DFT results

Formula & Case & Method & Remark & Mean bond length in cation layer 1 (counted from the surface, mean of both faces) [Å] & Mean bond length in cation layer 2 (counted from the surface, mean of both faces) [Å] & Mean bond length in cation layer 3 (counted from the surface, mean of both faces) [Å] & Mean bond length in cation layer 4 (counted from the surface, mean of both faces) [Å] & Mean bond length in cation layer 5 (counted from the surface, mean of both faces) [Å] \\
\hline
cubic MgO (110) slab model (rock salt, Fm-3m, 10 cation layers, no substrate) & uncapped, biaxial strain: +2% & r²SCAN+rVV10 & not checked against measurements & 2.053 & 2.094 & 2.119 & 2.113 & 2.116 \\